formula; case; theory; remark; activation energy for diffusion [eV]
added chlorine atom in amorphous Ir45Ta55; in one cell, at the highest saddle of the easiest endless path, with nearby atoms Ta 2.35, Ir 2.38, Ta 2.38, Ta 2.39, Ir 2.50, Ta 2.91 Å away, without zero-point energy; RPBE on rescaled r²SCAN geometries; "not checked against measurements; a most stable site has a host atom moved to another place, and a lower one may have been missed; for H in metallic glasses such barriers are mostly above the measured ones; a learned potential made the glass"; 1.87
added helium atom in amorphous Ti35Al15N50; in one cell, at the highest saddle of the easiest endless path, with nearby atoms N 1.95, N 2.04, Ti 2.18, Ti 2.27, Ti 2.60 Å away, without zero-point energy; RPBE on rescaled r²SCAN geometries; "not checked against measurements; the glass itself settled at a site, which makes this unsure; for H in metallic glasses such barriers are mostly above the measured ones; a learned potential made the glass"; 1.92
added carbon atom in amorphous Ta4N5; in one cell, at the highest saddle of the easiest endless path, with nearby atoms N 1.44, Ta 2.03, Ta 2.16, Ta 2.26, Ta 2.44 Å away, without zero-point energy; RPBE on rescaled r²SCAN geometries; "not checked against measurements; a cell of the glass isn't fully settled; the settled glass's own saddles weren't calculated, which makes the barrier unsure; a most stable site has a host atom moved to another place, and a lower one may have been missed; an unconverged hop may be higher; for H in metallic glasses such barriers are mostly above the measured ones; a learned potential made the glass"; 3.42
added carbon atom in amorphous TiN; in one cell, at the highest saddle of the easiest endless path, with nearby atoms N 1.44, Ti 2.00, Ti 2.08, Ti 2.24, Ti 2.26, Ti 2.35 Å away, without zero-point energy; r2SCAN meta-GGA; "not checked against measurements; a site's energy may be too low, if the glass itself settled; a most stable site has a host atom moved to another place, and a lower one may have been missed; for H in metallic glasses such barriers are mostly above the measured ones; a learned potential made the glass"; 3.93
added helium atom in amorphous Ti42Si8N50; mean over cells, without zero-point energy; r2SCAN meta-GGA; "not checked against measurements; a cell of the glass isn't fully settled; the settled glass's own saddles weren't calculated, which makes the barrier unsure; a most stable site has a host atom moved to another place, and a lower one may have been missed; for H in metallic glasses such barriers are mostly above the measured ones; a learned potential made the glass"; 2.10
added fluorine atom in amorphous Hf41Si11N48; in one cell, at the highest saddle of the easiest endless path, with nearby atoms Hf 2.12, Hf 2.12, Hf 2.20, N 2.40 Å away, without zero-point energy; RPBE on rescaled r²SCAN geometries; "not checked against measurements; a most stable site has a host atom moved to another place, and a lower one may have been missed; for H in metallic glasses such barriers are mostly above the measured ones; a learned potential made the glass"; 2.24
added bromine atom in amorphous Ru50Ta50; mean over cells, without zero-point energy; RPBE on rescaled r²SCAN geometries; "not checked against measurements; a site's energy may be too low, if the glass itself settled; a most stable site has a host atom moved to another place, and a lower one may have been missed; the chain of hops may not join up in DFT; for H in metallic glasses such barriers are mostly above the measured ones; a learned potential made the glass"; 2.47
added fluorine atom in amorphous Ru70Ta30; in one cell, at the highest saddle of the easiest endless path, with nearby atoms Ru 2.10, Ru 2.19, Ru 2.40, Ta 2.45, Ta 2.46, Ru 2.54 Å away, without zero-point energy; RPBE on rescaled r²SCAN geometries; "not checked against measurements; a most stable site has a host atom moved to another place, and a lower one may have been missed; for H in metallic glasses such barriers are mostly above the measured ones; a learned potential made the glass"; 1.98